Computed values

Sc2AgGa [Fm-3m, No. 225]; GGA-PBEsol; volume per atom 18.9 Å3/atom
PdIn6 [P4/mmm]; SevenNet-0 (machine-learned potential); volume per atom 25.6 Å3/atom